Simulation summary

- bare monoclinic HfO2(-111), Cl atom (in Cl5W; bonded to W; Cl-W 2.34 Å) of reacted WCl6 (split into Cl5W (on Hf and O) and Cl (on Hf)), coverage 0.76 per nm²: PBEsol ΔSCF on r²SCAN+rVV10 geometries (remark: not checked against measurements; other products may be lower; less sure, as electrons probably drifted into a level that the hole pulls down) chemical shift ΔEb of the chlorine 2p3/2 binding energy relative to chlorine bonded to tungsten in WCl₆ vapour -1.93 eV
- H-terminated Ge(111) (one H per surface Ge atom), etch step (*Ge)SiH2Cl + HCl(g) → *GeH + SiH2Cl2(g) (HCl breaking the last Si-Ge back bond), simulation cell of 1.25 nm²: r²SCAN+rVV10 dipole change Δμ per cell along the outward surface normal (TS minus starting surface) -0.38 e Å, Hirshfeld charge on the reacting Ge atom at the transition state 0.07 e, Hirshfeld charge on the reacting Si atom at the transition state 0.29 e, Hirshfeld charge on the reacting Cl atom at the transition state -0.25 e, Hirshfeld charge on the reacting H atom at the transition state -0.03 e, dipole moment change Δμz per cell (z pointing out of the surface, after minus before the step, any volatile product removed) 0.09 e Å
- α-cristobalite SiO2(101) with 2.4 OSiMe3 and 2.4 OH per nm², band of the Si-O stretch of OH bonded to Si (one mode per cell) at the reacting site after the step O-H* + HfCl4 → O-HfCl3* + HCl, 1.6 nm² cell: rev-vdW-DF2 (remark: such values missed their lab check in r2SCAN+rVV10; one of several forms of this termination; the product may have lower forms) harmonic frequency 933 1/cm
- gas-phase reaction Ru(cyclo[CHCHCHCHN])(EtCp) + Si(OH)3(Si(OH)3) → Ru(cyclo[CHCHCHCHN])(Si(OH)3) + Si(OH)3(cyclo[C(CH2CH3)CHCHCHCH]), second reactant: a molecular model of an oxygen vacancy, which is an Si-Si bond; surface modeled: silica: transition-state theory with Eckart tunneling on r²SCAN-D4//ωB97X-D3(BJ) (remark: not checked against measurements; in ωB97M-V at 300 °C it's limited by the products' separation, so only an upper bound; the new group bends back onto the metal, which a surface may not allow) log10 of the bimolecular rate constant in cm³/(molecule·s) at 100 °C (high-pressure limit) -47.9, log10 of the bimolecular rate constant in cm³/(molecule·s) at 200 °C (high-pressure limit) -39.6, log10 of the bimolecular rate constant in cm³/(molecule·s) at 300 °C (high-pressure limit) -34.1, log10 of the bimolecular rate constant in cm³/(molecule·s) at 400 °C (high-pressure limit) -30.3